Calculated properties

crystal & space group & system & functional & remark & result \\
\hline
aqueous cleavage of the Zn-O bond of Zn(OH)(H2O)2-OZn(OH)(H2O)2 (a cluster model of an oxide of In, Ga, Zn or Sn, such as IGZO or ITO) by HF2⁻ with NH4⁺ & - & 3 further explicit waters, etchant at 1 mol/L, its parts already together, a path on which the metal first binds the new group & LC-ωPBE-D3(BJ)/SMD//B3LYP-D4 & this method missed its lab check; includes the metal's uptake of water; the metal may hold too few waters; forms with a further bridge, which can be much lower, were left out & Gibbs energy of the reactant complex relative to the separated reactants (25 °C) -28.0 kJ/mol; Gibbs energy of the first transition state relative to the separated reactants (Zn-F forms, 25 °C) -14.4 kJ/mol; Gibbs energy of the second transition state relative to the separated reactants (Zn-O breaks, 25 °C) -1.3 kJ/mol; Gibbs energy of the product complex relative to the separated reactants (25 °C) -24.4 kJ/mol \\
α-quartz SiO2 & P3221 & C on O's site next to interstitial K, charge 0, spin 1/2, about C1 symmetry, nucleus: Si with 3 O at 1.60 to 1.64 Å and 1 C at 1.84 Å, 1.84 Å from the atom with the most spin & PBEsol on HSE06 geometries & - & net spin on the atom (in its Voronoi cell) 0.013 electrons \\
wurtzite ZnO & P63mc & Te on O's site, net spin 0 μB at charge +2 and 1 μB at charge +1 & HSE06 & - & mass-weighted displacement ΔQ between the charge states (+2/+1) 7.85 amu^½ Å; largest displacement of an atom between the charge states (+2/+1) 0.84 Å \\
a-InGaZnO4 obtained at a quenching rate of 3 K ps⁻¹ & - & O atom (of a hydroxyl; neighbours Zn at 2.02 Å (which has 4 O), In at 2.15 Å (6 O), In at 2.46 Å (6 O); H at 0.969 Å; 0.97 Å from the defect) at interstitial H (charge +1; as a hydroxyl; nearest metals Zn at 2.4 Å, In at 2.6 Å, In at 2.7 Å, In at 2.8 Å and In at 2.8 Å), 1 eV broadening, energy scale calibrated to ZnO's measured peak & r2SCAN with half a core hole & not checked against measurements; a learned potential made the glass & peak cross-section of the O K-edge absorption (1st of 2 peaks) 1.02 Mb; peak cross-section of the O K-edge absorption (2nd of 2 peaks) 0.94 Mb \\
Cl dopant at the O site of amorphous Ga-Zn-O with cation ratio Ga:Zn = 5:1 & - & at an O site originally bonded to Ga at 1.79 Å, Ga at 1.88 Å, Ga at 1.91 Å & HSE06 (relaxed in HSE06) & a learned potential made the glass; not checked against measurements; one site in one model; the ion has left its site, so it's more like an interstitial near a neutral vacancy & transition level below conduction band (+1/-1) 0.73 eV \\
magnesia & - & complex of a substitutional boron impurity at the magnesium site and a substitutional titanium impurity at the magnesium site, charge +3, Cs symmetry, local vibrational mode: the 2nd highest of 4 & r²SCAN & its lab check passed, but had no case like this & isotope shift of the harmonic wavenumber (¹⁰B in place of ¹¹B at the defect's B) 41.6 cm-1; isotope shift of the harmonic wavenumber (¹⁸O in place of ¹⁶O at an O 1.41 Å from the defect's B) -8.3 cm-1 \\
monoclinic hafnium dioxide & P2_1/c & complex of a substitutional titanium impurity at the hafnium site and nitrogen in an interstitial position, net spin 0 μB at charge +3 and 1 μB at charge +2, in a metastable form at charge +2 & DD-r2SCAN & it has rearranged away from the named sites & transition level above valence band (+3/+2) 3.52 eV; transition level below conduction band (+3/+2) 3.06 eV \\
fluorine at a Σ3 (112)[1-10] symmetrical tilt grain boundary in face-centered cubic iridium & - & substituting for Ir, 5.52 solute atoms per nm² & PBEsol + spin-orbit coupling + Landauer transport & the same calculation in r2SCAN missed its lab check on pure metals' clean boundaries; may not be converged & specific resistance added to the clean boundary's 0.208 fΩ m²; specific resistance 0.810 fΩ m²; mean electron reflection probability 60.6 %; Landauer conductance per area 0.7485 ×10¹⁵ S/m² \\